Simulation summary

bare α-Al2O3(0001), surface Al atom (bonded to 3 O, and to I of the adsorbate; 0.4 Å above the adsorbate-free surface's top heavy atom; one of 3 alike) beside intact adsorbed HfI4, coverage 0.73 per nm²
functional: r2SCAN+rVV10
remark: at best metastable, as a reacted form is lower
shortest Al-O bond distance: 1.69 Å
max. Al-O bond distance: 1.82 Å
interatomic distance of the Al-I bond (substrate to adsorbate): 2.66 Å